Simulation summary

Ta3W4Mo2 (P-3m1), (0001) surface, 16.5 Å film | WC | work function φ 3.76 eV
Sc2RhZn (P4/mmm), (110) surface, 6.8 Å film | r2SCAN | work function φ 3.73 eV
PtNi2Si4 (R-3m), (11-20) surface, 7.3 Å film | r2SCAN | work function φ 4.97 eV
Au₈Sn(001) surface (I4/mmm), 6.1 Å thick layer | HSE12 | work function φ 4.73 eV